Computed values

Within r²SCAN on HSE06 geometries, hafnium replacing aluminum complexed with an aluminum monovacancy in AlN (aluminum nitride) (q = +1, S = 3/2, approximate Cs symmetry) (remark: the ground state is unsure) is found to have a summed spin population Σρ(Al) of 0.01 electrons, a summed spin population Σρ(Hf) of 0.00 electrons and a summed spin population Σρ(N) of 2.99 electrons. Ruthenium replacing aluminum in alpha-Al2O3 in R-3c (charge state +1, total spin 1, approximate point group C1) was studied in DD-PBE0 on HSE06 geometries, where its summed spin population Σρ(Al) equals 0.02 electrons, its summed spin population Σρ(O) equals 0.38 electrons and its summed spin population Σρ(Ru) equals 1.60 electrons.